First-principles data

| compound | space group | system | functional | remark | result |
|---|---|---|---|---|---|
| L12 Al3Sc | - | averaged over orientations, single crystal with fully diffuse surfaces | RPBE + a Boltzmann size-effect model | not checked against measurements; its bulk resistivity comes from a calculation that missed its lab check | 295 K resistivity of a square nanowire, 5 nm × 5 nm cross-section 33.1 micro-ohm cm; 295 K resistivity of a square nanowire, 10 nm × 10 nm cross-section 20.2 micro-ohm cm; 295 K resistivity of a square nanowire, 20 nm × 20 nm cross-section 13.6 micro-ohm cm; 295 K resistivity of a square nanowire, 50 nm × 50 nm cross-section 9.64 micro-ohm cm |
| wurtzite Al0.75Sc0.25N with Mg on 12.5% of the cation sites and compensating vacancies on 4.17% of the N sites | - | stress-free, one quasi-random Al30Sc12Mg6N46 cell, uniform polarization reversal through the layered hexagonal structure | HSE06 on r²SCAN+rVV10 geometries | - | calculated E_gap (at the transition state) 1.46 eV |
| a free-standing (101) film of 6 cation layers cut from tetragonal (P42/nmc) HfO2 | - | indexed on a 3.6 × 3.6 × 5.2 Å cell, bare, doped with 2 Sc for Hf and 1 O vacancy per 45 Å² cell, dopants in the second cation layer | r²SCAN+rVV10 | not checked against measurements; the doped film is only metastable | average effective coordination number of Sc 6.7; average bond length around scandium 2.191 angstrom; average atoms-in-molecules (AIM) charge on scandium 2.14 e; distance between the two closest Sc atoms 3.61 angstrom; closest Sc-to-O-vacancy distance 4.11 angstrom; average change in bond vectors far from the dopants 0.01 angstrom |
| amorphous HfO2 surface bearing 6.7 OH groups per nm² | - | reaction MoCl5 → MoCl4* + Cl* at a full inhibitor layer of butylphosphonic acid (bound by BuPO3H2 + OH* → PC4H10O3* + H2O; 3.3 per nm²), 1.19 nm² cell | rev-vdW-DF2//r²SCAN+rVV10 | not checked against measurements; one patch of a glass that a learned potential made | reaction energy to the adsorbed products, relative to the separated reactants -0.01 eV |
| Si–O bond cleavage in Si(OH)F2-OSiH3 (a cluster model of SiO2) by H2PO4⁻ in aqueous solution | - | 3 further explicit waters, etchant at 1 mol/L, an alternative to the lowest path found, associative path | ωB97M-V/C-PCM//B3LYP-D4 | this method missed its lab check | activation free energy at 25 °C (largest rise from the reactants or any earlier minimum) 43.5 kJ mol⁻¹ |
| an extra Co atom in organosilicate glass (SiCOH) with one methyl group to each Si | - | charge 0, mean over cells' lowest sites | HSE06 on r²SCAN geometries | not checked against measurements; the glass is a bond-switching model | solution energy referenced to the isolated Co atom -0.53 eV |
| isolated neutral Sn–Xe atom pair | - | lowest electronic state found, relative to the separate atoms | scalar-relativistic LDA | not checked against measurements | E_int at R = 0.35 Å 9720.5 eV; E_int at R = 0.4 Å 6809.7 eV; E_int at R = 0.45 Å 4916.7 eV; E_int at R = 0.5 Å 3633.3 eV; E_int at R = 0.6 Å 2041.6 eV; E_int at R = 0.7 Å 1206.0 eV |
| BN | P63/mmc, hexagonal | layered hexagonal structure, in tension along [0001], other stresses relaxed | optB88-vdW | - | Cauchy stress at 1% tensile strain 0.35 GPa; Cauchy stress at 2.5% tensile strain 0.78 GPa; Cauchy stress at 5% tensile strain 1.34 GPa; Cauchy stress at 7.5% tensile strain 1.75 GPa; Cauchy stress at 10% tensile strain 2.01 GPa; Cauchy stress at 12.5% tensile strain 2.16 GPa |
| Si4O5N2 glass | - | reaction Si-N + NH3 → Si-NH2 + H-N of one molecule with one Si-N bond, at one 1.71 Å bond picked as typical, with the attacked Si bonded to 4 N, and the leaving N to 3 Si at angles of 113° and 129° to the bond, in the product | r²SCAN+rVV10 | a learned potential made the glass; other bonds change too; the attacked bond doesn't fully break | d(Si–N) between the attacked and leaving atoms 1.82 angstrom; distance between the attacked Si and the N of the molecule 2.04 angstrom; distance between the N of the molecule and the transferred H 1.95 angstrom; N(leaving)–H(transferred) distance 1.03 angstrom |
| gaseous Co(C2Me2)(CO)(NO) | - | name: (2-butyne)(carbonyl)(nitrosyl)cobalt | binary-encounter-Bethe (BEB) theory on Hartree-Fock orbitals with an ωB97M-V threshold | not checked against measurements; its ionization threshold is unsure; Hartree-Fock's electronic state may differ from DFT's; spin-contaminated | ionization rate constant K_iz for Maxwellian electrons at T_e = 2 eV 4.8e-16 m³/s; ionization rate constant K_iz for Maxwellian electrons at T_e = 3 eV 3.1e-15 m³/s; ionization rate constant K_iz for Maxwellian electrons at T_e = 5 eV 1.9e-14 m³/s; ionization rate constant K_iz for Maxwellian electrons at T_e = 10 eV 9.9e-14 m³/s |
| TiN(001)/a-HfO2/TiN(001) MIM structure | - | Hf atom (bonded to 5 O at 2.05 to 2.48 Å and 1 N at 2.33 Å; 1.8 Å from the defect's centre; 2.4 Å into the amorphous HfO2 from the electrode's outer plane) at an O vacancy (2.0 Å into the amorphous HfO2 from the electrode's outer plane) in a stack | PBEsol ΔSCF on r²SCAN geometries | atoms' shifts narrowly missed their lab check; one small model of the interface; the stack has a lower, rebuilt form; a final state screened by an electron from the metal, up to 1 eV under the poorly screened one; the oxide's binding energies are probably too high | Hf 4f chemical shift with respect to HfF4 vapour (solid's binding energy from the Fermi level, vapour's from the vacuum level) -8.71 eV |
| InGaZnO4 quenched into the amorphous state at 270 K ps⁻¹ | - | Zn atom (neighbours O at 1.92, 2.02, 2.02 and 2.10 Å; nearest metal Zn at 2.79 Å; 4.15 Å from the defect) at interstitial H (charge 0; as H on metal; nearest metals Zn at 1.7 Å, Ga at 2.4 Å, Zn at 2.5 Å, Ga at 2.8 Å and In at 3.0 Å) | HSE06 on r²SCAN geometries | a learned potential made the glass; the structure isn't a minimum in HSE06; this form is never the stable one in HSE06 | l = 0 component of the spin population in the atom's PAW augmentation sphere -0.001 electrons; spin-up minus spin-down p occupancy of the atom's PAW sphere 0.002 electrons; n_d↑ − n_d↓ in the atom's PAW sphere 0.004 electrons |